{"compound": "Mg2AsH", "space_group": "P4/mmm", "method": "PW91", "near-Fermi-level density of states (DOS, window half-width ≈ 0.2 eV) [states/eV per atom]": 0.080, "G_VRH [GPa]": 38.80, "polycrystalline Young's modulus (Hill) [GPa]": 95.61, "elastic stiffness coefficient c11 [GPa]": 111.5, "elastic stiffness coefficient c12 [GPa]": 46.15, "elastic stiffness coefficient c13 [GPa]": 16.67}
{"compound": "ordered FeS0.5Te0.5", "system": "nanosheet, +1.2% in-plane uniaxial strain perpendicular to the shortest lattice vector", "method": "PBEsol", "near-Fermi-level density of states (DOS, window half-width ≈ 0.2 eV) [states/eV per atom]": 0.716}
{"compound": "Cd4SnSeTe4", "space_group": "R3m", "method": "r2SCAN", "remark": "doubtful", "near-Fermi-level density of states (DOS, window half-width ≈ 0.2 eV) [states/eV per atom]": 0.153}
{"compound": "CdPbO3", "space_group": "R32", "system": "at the lattice parameters of CdSnO3", "method": "PBEsol", "remark": "doubtful", "near-Fermi-level density of states (DOS, window half-width ≈ 0.2 eV) [states/eV per atom]": 0.050}
{"compound": "TiTaRe2", "space_group": "Pmmm", "system": "biaxially strained by +1% in the (010) plane", "method": "PBE", "near-Fermi-level density of states (DOS, window half-width ≈ 0.2 eV) [states/eV per atom]": 0.501}
{"compound": "RbWAs2F", "space_group": "P4/mmm", "method": "PBE", "near-Fermi-level density of states (DOS, window half-width ≈ 0.2 eV) [states/eV per atom]": 0.580}
{"compound": "B2 NiAl", "space_group": "Pm-3m", "method": "PBEsol", "near-Fermi-level density of states (DOS, window half-width ≈ 0.2 eV) [states/eV per atom]": 0.413, "Fermi-surface average of vF [10⁵ m/s]": 7.356}
{"compound": "MnCu5", "space_group": "P2/m", "system": "+2.25% strain along [001], no Poisson relaxation", "method": "PBE", "near-Fermi-level density of states (DOS, window half-width ≈ 0.2 eV) [states/eV per atom]": 0.460, "near-EF spin polarization [%]": -32.43, "largest atomic spin magnetic moment [μB]": 3.413, "E(ε) − E(0) [meV per atom]": 3.940, "applied uniaxial stress (σ > 0 for tension) [GPa]": 4.794}
{"compound": "MnNbO4", "space_group": "I-4m2", "method": "PBE", "near-Fermi-level density of states (DOS, window half-width ≈ 0.2 eV) [states/eV per atom]": 0.252, "near-EF spin polarization [%]": 81.56, "largest atomic spin magnetic moment [μB]": 3.644}
{"compound": "TiPtSe2Te2", "space_group": "P-3m1", "system": "at 4 GPa", "method": "WC", "near-Fermi-level density of states (DOS, window half-width ≈ 0.2 eV) [states/eV per atom]": 0.593, "near-EF spin polarization [%]": 31.26, "largest atomic spin magnetic moment [μB]": 0.238}
{"compound": "TiNb4C2N3", "space_group": "R-3m", "system": "pressurized to 2.5 GPa", "method": "PW91", "remark": "doubtful", "near-Fermi-level density of states (DOS, window half-width ≈ 0.2 eV) [states/eV per atom]": 0.397}
{"compound": "NiAgIn3", "space_group": "P3m1", "system": "biaxially strained by +1% in the (10-10) plane", "method": "LAK", "near-Fermi-level density of states (DOS, window half-width ≈ 0.2 eV) [states/eV per atom]": 0.249}
{"compound": "Cr3Ge", "space_group": "Pm-3n", "method": "WC", "near-Fermi-level density of states (DOS, window half-width ≈ 0.2 eV) [states/eV per atom]": 0.746}
{"compound": "ReAg", "space_group": "Cmmm", "method": "vdW-DF2", "near-Fermi-level density of states (DOS, window half-width ≈ 0.2 eV) [states/eV per atom]": 0.945, "Fermi-surface average of vF [10⁵ m/s]": 4.821}
{"compound": "CdPbS2", "space_group": "P4/mmm", "method": "PBE", "near-Fermi-level density of states (DOS, window half-width ≈ 0.2 eV) [states/eV per atom]": 0.131}
{"compound": "TaCu", "space_group": "R-3m", "method": "PBEsol", "near-Fermi-level density of states (DOS, window half-width ≈ 0.2 eV) [states/eV per atom]": 0.761, "Fermi-surface average of vF [10⁵ m/s]": 5.419}
{"compound": "RuNi2Si6", "space_group": "I4/mmm", "method": "PBEsol", "near-Fermi-level density of states (DOS, window half-width ≈ 0.2 eV) [states/eV per atom]": 0.279}
{"compound": "PrAg2Si2", "space_group": "I4/mmm", "method": "PBE", "near-Fermi-level density of states (DOS, window half-width ≈ 0.2 eV) [states/eV per atom]": 1.347, "near-EF spin polarization [%]": 80.05, "largest atomic spin magnetic moment [μB]": 2.029}
{"compound": "CoGe", "space_group": "R-3m", "system": "-0.5% biaxial strain in the (11-20) plane", "method": "PBE", "near-Fermi-level density of states (DOS, window half-width ≈ 0.2 eV) [states/eV per atom]": 0.813, "Fermi-surface average of vF [10⁵ m/s]": 3.518, "near-EF spin polarization [%]": -21.67, "largest atomic spin magnetic moment [μB]": 0.259}
{"compound": "D022 VNi3", "system": "+1% axial strain in the [001] direction", "method": "PBEsol", "near-Fermi-level density of states (DOS, window half-width ≈ 0.2 eV) [states/eV per atom]": 0.672, "Fermi-surface average of vF [10⁵ m/s]": 2.727, "E(ε) − E(0) [meV per atom]": 0.791, "applied uniaxial stress (σ > 0 for tension) [GPa]": 2.283}
{"compound": "KRbVF6", "space_group": "F-43m", "method": "PBE", "near-Fermi-level density of states (DOS, window half-width ≈ 0.2 eV) [states/eV per atom]": 0.845, "near-EF spin polarization [%]": 100, "largest atomic spin magnetic moment [μB]": 1.044}
{"compound": "AgAu2", "space_group": "Cmcm", "system": "at the lattice parameters of PdAu2", "method": "revTPSS", "near-Fermi-level density of states (DOS, window half-width ≈ 0.2 eV) [states/eV per atom]": 0.288}
{"compound": "ordered MnSb0.5As0.5", "space_group": "P-6m2", "method": "RPBE", "near-Fermi-level density of states (DOS, window half-width ≈ 0.2 eV) [states/eV per atom]": 0.602, "Fermi-surface average of vF [10⁵ m/s]": 4.149, "near-EF spin polarization [%]": -1.84, "largest atomic spin magnetic moment [μB]": 3.326}
{"compound": "TaPtS4", "space_group": "P2/m", "method": "PBE+D3(BJ)", "near-Fermi-level density of states (DOS, window half-width ≈ 0.2 eV) [states/eV per atom]": 0.579}